First-principles data

Within rev-vdW-DF2, the band of the O-H stretch of weakly hydrogen-bonded OH bonded to Si (one mode per cell) on SiO2(101) (α-cristobalite) terminated by 2.4 OH and 2.4 trimethylsilyloxy groups per nm² (computational cell 1.6 nm² in area) (remark: not checked against measurements; one of several forms of this termination) is found to have an IR intensity per cell with the field normal to the surface of 19 km/mol.

Within GGA-PBEsol, random substitution of tantalum by phosphorus in tantalum [#229] (N_defects/N_sites = 3.0/100) is found to have an atomic RMSD from ideal lattice sites of 0.11 angstrom and a largest principal strain against the perfect crystal at equal volume (in any cell, uncertain by up to 2 points) of 0.8 %.

The reaction [CH3S]* + Hf(NMe2)4 → NMe2* + [CH3S]Hf(NMe2)3 (Hf(NMe2)4 = tetrakis(dimethylamido)hafnium) at a full inhibitor layer of methanethiol (bound by MeSH + OH* → CH3S* + H2O; 3.3 per nm²), less one molecule per cell, on amorphous HfO2 surface bearing 6.7 OH groups per nm² (1.19 nm² supercell, gas pressure 10 Pa) was studied in transition-state theory on r2SCAN+rVV10 (remark: not checked against measurements; from a constrained structure, not a true saddle; one patch of a glass that a learned potential made; the products lie above the transition state; with estimated vibrations), where its log10(ν / s⁻¹) of the reaction out of the adsorbed state at 250 °C equals 12.2 and its log10 of the rate constant from the adsorbed state in s⁻¹ at 250 °C equals 6.9.

An ordered monolayer of the carboxylic acid C3H6O2 (R-COOH → RCOO* + H*, R = ethyl, H* on a surface anion) on unmodified Cu2O (111) surface was studied in rev-vdW-DF2 (remark: not checked against measurements; a non-stoichiometric surface may be more stable; a small difference, which magnifies errors; at one density or more, not every molecule is bonded to the surface; at one density or more, protons moved, so the layer isn't quite the equation's product; at one density or more, includes a rearrangement of the surface), where its ΔE per added molecule (3.23 → 4.84 molecules/nm², ΔE < 0 favorable) equals -0.9 eV.

A freestanding [0001]-oriented nanowire, 1.56 nm in diameter, of molybdenum phosphide [#187] (42 atoms per unit cell, composition Mo21P21, T = 300 K, transport along the wire axis) was studied in RPBE on rescaled r2SCAN geometries (remark: not checked against measurements; functionals differ widely on its moments; its moments gain little, and may vanish with more k-points; the k-mesh may miscount a channel), where its ballistic conductance for a Fermi level shift of -0.2 eV equals 14.7 G₀, its ballistic conductance for a Fermi level shift of -0.1 eV equals 15.5 G₀, its ballistic conductance for a Fermi level shift of +0.1 eV equals 11.2 G₀ and its ballistic conductance for a Fermi level shift of +0.2 eV equals 12.4 G₀.

the gas-phase reaction MoOF4 + Si(NH2)4 → Mo(NHSi(NH2)3)(OH)F4 (second reactant: a molecular model of an amino group; surface modeled: silicon nitride) was studied in PW6B95-D3(BJ)//ωB97X-D3(BJ) (remark: not checked against measurements; another of the model's groups binds in the highest saddle, which may lie too low; part of the path wasn't followed, so the barrier may be higher), where its H(TS) − H(separated reactants) at 298 K on the singlet (S = 0) surface equals 76.7 kJ mol⁻¹.

the gas-phase dissociation MnOCl2⁻ → MnCl2 + O⁻ was studied in ωB97M-V//ωB97X-D3(BJ) (remark: not checked against measurements; spin-contaminated), where its D(0 K) equals 4.32 eV.

Within r²SCAN, O-deficient site (V_O) with 2 H added, close to the a-SiO2/a-InGaZnO4 interface (depth in a-InGaZnO4 = 0.8 Å, relative to interface 1) (remark: one site in one model; a lower structure may be missing; the passivant doesn't stay bonded at the defect; includes a wider rearrangement of the stack; an unsure charge correction; its depth differs with its charge; not checked against measurements) is found to have a ΔE of the passivation reaction with H2 molecules as reference, EF = midgap of a-InGaZnO4 (ΔE < 0 exothermic) of -3.45 eV.

Within dielectric-dependent range-separated hybrid r2SCAN, tin adatom on free-standing monolayer hexagonal BN (remark: such values missed their lab check) is found to have a (2+/+) double donor level above the valence band of -0.16 eV, a Fermi-level position of the +2/+1 charge-state transition, with the vacuum level as zero of -8.01 eV, a (+/0) donor level above the valence band of 2.43 eV, a Fermi-level position of the +1/0 charge-state transition, with the vacuum level as zero of -5.42 eV, a (0/−) acceptor level above the valence band of 6.10 eV and a Fermi-level position of the 0/-1 charge-state transition, with the vacuum level as zero of -1.75 eV.

Within r2SCAN+rVV10, C-doped Pbcn HfO2 (3.12 cat.% C) (zero pressure, one Hf31CO64 SQS) (remark: not checked against measurements) is found to have a shortest axis of the pseudocubic unit cell of 4.886 angstrom, an intermediate edge length of the pseudocubic cell of 5.197 angstrom and a max(apc, bpc, cpc) of 5.720 angstrom.

MgRh6P4 [#187] (cell and coordinates from the r²SCAN meta-GGA) was studied in GGA-PBEsol, where its mean Fermi velocity vF equals 3.16 ×10⁵ m/s.

Within r²SCAN, a freestanding 1.12-nm-thick (111)-oriented thin film of ruthenium aluminide [#221] (13 atomic layers thick, Al-terminated top and bottom, top side covered with 6.5 ordered Cl adatoms per nm²) (remark: this method missed its lab check on elements' work functions) is found to have a mean work function φ (upper and lower surfaces) of 4.81 eV.

Within r2SCAN + transition-state theory, oxygen vacancy (V_O) in low-density amorphous InGaZnO4 (ρ = 5.24 g/cm³) (number of atoms: 168, sample index: 7) (remark: a learned potential made the glass; not checked against measurements; corrected for the glass's own relaxation; a lower path may be missing) is found to have a diffusion activation energy of the defect (charge state +2, 100–400 °C) of 1.48 eV and a log10 D0 (cm²/s), q = +2, 100–400 °C of -0.3.

the gas-phase dissociative ionization e⁻ + IrMe(CO)2 → IrMe(CO) + CO⁺ + 2 e⁻ was studied in PBE0-D3(BJ)//ωB97X-D3(BJ) (remark: not checked against measurements), where its thermochemical reaction threshold ΔE(0 K) equals 16.16 eV.

Within ωB97X-D3(BJ), gaseous GaMe(nPr) (name: methyl(propyl)gallium) is found to have a ZPE of 3.503 eV.

Within r2SCAN+rVV10, the reaction Cl* + PH2(tBu) → PH(tBu)* + HCl (PH2(tBu) = (tert-butyl)phosphine) on Cl-terminated Si(100)-(2×1), one Cl per surface dimer atom (1.18 nm² of surface per supercell) (remark: this method missed its lab check on barriers; a higher saddle may lie on the way; the saddle may be that of another motion) is found to have an Ea from the adsorbed state of 1.08 eV and an ETS relative to the separated reactants of 0.79 eV.

Within RPBE on rescaled rev-vdW-DF2 geometries, S substituting for one Ni atom 3.4 Å beneath the (100) surface of ferromagnetic Ni (remark: the same calculation in rev-vdW-DF2 missed its lab check on pure metals) is found to have a substitutional formation energy (S from H2S(g) − H2(g), Ni to ferromagnetic solid Ni) of 0.92 eV and a seg. energy (ref. like site at depth 5.2 Å, negative favors this site) of 0.02 eV.

the reaction of adsorbed HBr with adsorbed O to give adsorbed OH and adsorbed Br on the Si-terminated (110) surface of Mo3Si was studied in RPBE//rev-vdW-DF2 (remark: not checked against measurements), where its energy of reaction with all species adsorbed separately equals -1.21 eV.

an S vacancy near the interface of amorphous HfO2 on single-layer WS2 (z = 1.5 Å into the ML WS2 from interface 1, site with 3 W nearest neighbours) was studied in HSE06+D3(BJ) (remark: one site in one model), where its net spin magnetic moment in charge state -2 equals 0.00 μB and its d(W–W), shortest across the vacancy in the -2 charge state equals 2.84 angstrom.

An O atom (bonded to 3 In at 2.03 to 2.10 Å) in a-In2O3 (quenched structure 2, no defects) was studied in LAK on r2SCAN geometries (remark: such values missed their lab check; a learned potential made the glass), where its oxygen-17 quadrupolar coupling C_Q equals 5.56 MHz.

the gas-phase abstraction Ru(PhEt)(chd) + OH → Ru(cyclo[C(CH2CH2)CHCHCHCHCH])(chd) + H2O (PhEt: ethylbenzene, chd: 1,3-cyclohexadiene) was studied in ωB97X-D3(BJ), where its entropy of reaction at 298 K and 1 bar equals 10.1 J/(mol K) and its zero-point energy correction to the reaction enthalpy equals -5.6 kJ mol⁻¹.

the coherent interface of C54 TiSi2(001) with O-terminated α-quartz SiO2(0001) (coincidence cell of 1:1 surface cells, in-plane misorientation 0.1°, SiO2 slab strained by -2.9% and -3.4%, a axis shortest and c axis longest) was studied in RPBE (remark: the same calculation in r2SCAN missed its lab check; an idealized interface; the partner is strained, as a thick film wouldn't be; the bare oxygen-rich face may have a lower form), where its Wad equals 4.97 J/m2.

Within HSE, the point defect La(W) in 2H-tungsten disulfide (remark: not converged with the cell's size; less sure for a partly filled d or f shell; a charge may not be stable; not checked against measurements) is found to have a (2−/3−) triple acceptor level above the valence band of 1.49 eV and a (2−/3−) triple acceptor level below the conduction band of 0.10 eV.

Within r2SCAN+rVV10, a C atom (bonded to H, N and 2 C; C-N 1.45 Å, C-C 1.52 to 1.53 Å) of gaseous N,N'-diisopropylformamidine (HiPr-fmd) (isolated gas-phase molecule) is found to have an internuclear distance of the carbon-hydrogen bond of 1.11 angstrom.

Within PBE0-D3(BJ)//ωB97X-D3(BJ), the gas-phase dissociative ionization e⁻ + SiMe2(NCO) → SiMe(NCO)⁺ + CH3 + 2 e⁻ (remark: not checked against measurements) is found to have a thermochemical reaction threshold ΔE(0 K) of 10.69 eV.

Within rev-vdW-DF2, an ordered monolayer of the thiol C8H18S (R-SH → RS* + ½ H2, R = octyl) on Ag(111) (clean surface) (surface density 4.63 molecules per nm², 1 in each cell) (remark: not checked against measurements; without the metal adatoms that real thiolates bind) is found to have an average reaction energy per adsorbate (uncoated surface and gas as reference, negative = favourable) of -1.31 eV and a monolayer formation energy per unit area from the uncoated surface and the gas (negative if favourable) of -6.1 eV/nm².

Within B2GP-PLYP-D3(BJ)//ωB97X-D3(BJ), the gas-phase dissociative ionization e⁻ + Si(NH2)(OMe)3 → Si(OMe)3 + NH2⁺ + 2 e⁻ (remark: not checked against measurements) is found to have a thermochemical reaction threshold ΔE(0 K) of 15.95 eV.

The point defect Ru(Ti) in anatase titanium dioxide was studied in r²SCAN (remark: the spin is unsure), where its no. of unpaired e⁻ (charge +4) equals 0.0, its no. of unpaired e⁻ (charge +3) equals 1, its no. of unpaired e⁻ (charge +2) equals 2, its no. of unpaired e⁻ (charge +1) equals 3, its no. of unpaired e⁻ (charge 0) equals 2 and its no. of unpaired e⁻ (charge -1) equals 1.

The point defect O(i) in cubic yttria [#206] (charge +1, spin 1/2, about C1 symmetry, nucleus: O with 4 Y at 2.26 to 2.35 Å, 2.85 Å from the atom with the most spin) was studied in r2SCAN on HSE06 geometries, where its quadrupolar coupling constant χ of oxygen-17 equals 0.71 MHz and its spin-up minus spin-down electron count in the atom's Voronoi cell equals 0.045 electrons.

Within ωB97M-V/SMD//B3LYP-D4 with 12 explicit outer waters plus a DLPNO-CCSD(T) correction found without them, the aqueous ligand substitution [TeO(OH)5]⁻ + C2H5NO2 → [TeO(C2H4NO2)(OH)4]⁻ + H2O (ligand, in any protonation state: glycinate) (remark: not checked against measurements, and ωB97M-V/SMD's mean absolute error on binding constants is 1.8 log units) is found to have a log10(Keq) at T = 25 °C of -5.3.

Within LAK on r2SCAN geometries, an O atom (bonded to 1 Ga and 2 Zn; to 1 Ga and 3 Zn without the defect; 3.08 Å from the defect) at an O vacancy (charge +2; the missing O was bonded to 2 Ga and 2 Zn; nearest metals Ga at 2.1 Å, Zn at 2.4 Å, Zn at 2.8 Å, Ga at 3.0 Å and Zn at 3.4 Å) in amorphous Ga-Zn oxide (Ga:Zn = 1:2) (remark: such values missed their lab check; a learned potential made the glass; includes a lasting rearrangement of the glass) is found to have an oxygen-17 quadrupolar coupling C_Q of 2.78 MHz.

Within ωB97M-V//ωB97X-D3(BJ), the gas-phase dissociative ionization e⁻ + Ta(NEt)H3 → TaH3 + NEt⁺ (rearranged) + 2 e⁻ (remark: not checked against measurements; unsure, as CCSD(T) disagrees) is found to have a thermochemical reaction threshold ΔE(0 K) of 13.32 eV.